First-principles data

Task: estimate the DFT (r2SCAN) result for Zn3MgO4 [Cm, #8].
Answer: κ_L along the highest-κ direction at room temperature (r2SCAN, BTE) 32.00 W/m·K

Q: What does DFT (r2SCAN) give for MgAs4 [P4_12_12, #92]?
A: The κ_L along the highest-κ direction at room temperature (r2SCAN, BTE) is 3.26 W/m·K.

Q: What does r²SCAN+rVV10 give for Be4Te3Se [I-42m, #121] (temperature: 300)?
A: The κ_L along the highest-κ direction at room temperature (r2SCAN, BTE) is 42.25 W/m·K, the r2SCAN-BTE orientationally averaged lattice thermal conductivity at room temperature in the isotopically pure limit is 62.29 W/m·K, the proportion of heat-carrying phonon scattering due to four-phonon interactions in an r2SCAN BTE calculation at room temperature is 6.5 %, the MFP below which phonons contribute 50% of κ_lat at room temperature (r²SCAN, BTE) is 152.0 nm, the κ_lat along the a axis at room temperature from the phonon Boltzmann equation in r2SCAN is 42.25 W/m·K and the component of the lattice thermal conductivity tensor along b at room temperature (DFT-r2SCAN, BTE) is 42.25 W/m·K.

Q: What does r²SCAN+rVV10 give for Ag3K2CsAs2 [R-3m, #166]?
A: The κ_L along the highest-κ direction at room temperature (r2SCAN, BTE) is 1.15 W/m·K.

Task: estimate the DFT (r2SCAN) result for Ba2TeCl2 [P-3m1].
Answer: κ_L along the highest-κ direction at room temperature (r2SCAN, BTE) 2.73 W/m·K

Task: estimate the r²SCAN+rVV10 result for SnIn2ZnP4 [I-42m, #121].
Answer: κ_L along the highest-κ direction at room temperature (r2SCAN, BTE) 39.73 W/m·K

Task: estimate the DFT (r2SCAN) result for NiAsO3 [P-31m, #162] (temperature: 300) (remark: without scattering by spins).
Answer: κ_L along the highest-κ direction at room temperature (r2SCAN, BTE) 21.34 W/m·K, r2SCAN-BTE orientationally averaged lattice thermal conductivity at room temperature in the isotopically pure limit 18.75 W/m·K, κ_lat along the a axis at room temperature from the phonon Boltzmann equation in r2SCAN 21.34 W/m·K, component of the lattice thermal conductivity tensor along b at room temperature (DFT-r2SCAN, BTE) 21.34 W/m·K and lattice thermal conductivity along [001] at room temperature obtained by solving the BTE with r2SCAN force constants 13.09 W/m·K

Q: What does DFT (r2SCAN) give for SrTiP2O8 [C2/c, #15]?
A: The κ_L along the highest-κ direction at room temperature (r2SCAN, BTE) is 3.42 W/m·K.